Formula	Theory	Remark	Mo-C distance in the transition state (breaking bond) [Å]	Magnitude of the transition state's imaginary frequency (rigid slab) [cm-1]	Net Bader charge on the adsorbate in the transition state [e]	Zero-point correction to the forward barrier [eV]
the reaction MoCp2Cl* → MoCpCl* + (Cp)* on Mo(110)	rev-vdW-DF2	further bonds break past the saddle	3.06	51	-1.52	0.10